Simulation summary

Zr4NiCu in P4/mmm, tetragonal; r2SCAN; D(E) averaged from about 0.2 eV below to about 0.2 eV above E_F 0.631 states/eV per atom
ordered GeAs0.25P0.75 in I4mm, tetragonal; r2SCAN; lowest zone-center optical phonon frequency (negative if imaginary) 79.11 cm⁻¹
Pt6CuSb in Fm-3m, cubic; SG4; lowest zone-center optical phonon frequency (negative if imaginary) 32.04 cm⁻¹
CdMg4S4Se in I-4m2, -3% biaxial strain in the (110) plane; PBEsol; static relative permittivity 7
Ba2SrPbTe4 in P2/m, monoclinic; vdW-DF-cx; hole effective mass (harmonic mean over directions) 0.532 m0
CaAg in Cmcm, orthorhombic; PBEsol; lowest zone-center optical phonon frequency (negative if imaginary) 77.47 cm⁻¹; λ_ep 0.232; electron mean free path (EMFP) at room temperature 15.00 nm
ZnAgIn in P4/nmm, tetragonal, fixed AuAgIn cell; PBEsol; D(E) averaged from about 0.2 eV below to about 0.2 eV above E_F 0.251 states/eV per atom; direction-averaged Drude plasma frequency 7.420 eV; ω_p (basal plane) 7.953 eV; unscreened plasma frequency along c 6.220 eV; orientationally averaged ρλ figure of merit 11.56 10⁻¹⁶ Ω m²; ρλ figure of merit for basal-plane transport 10.07 10⁻¹⁶ Ω m²
cubic ZrN, under biaxial strain of -1.5% in the (111) plane; PET-OMat-S (machine-learned potential); ΔE vs. the undeformed cell 6.786 meV per atom; direction-averaged in-plane stress σ_ip (positive for tension) -6.045 GPa
SnAgIn in P4/nmm; sX-LDA; D(E) averaged from about 0.2 eV below to about 0.2 eV above E_F 0.338 states/eV per atom
inverse perovskite La3InO, at a pressure of 1.5 GPa; PBEsol (remark: without LO-TO splitting); maximum zone-center phonon frequency (no LO-TO splitting) 369 cm⁻¹
scheelite LuNbO4 in I4_1/a, tetragonal; PBEsol; static relative permittivity 23; vs lab value: LuNbO4 (C2/c): static permittivity = 17.4 (ceramic, microwave frequency (GHz))
CdHg5S2Se4 in P1, +1% biaxial strain in the (001) plane, other dimensions held; PBEsol (remark: without LO-TO splitting); maximum zone-center phonon frequency (no LO-TO splitting) 255 cm⁻¹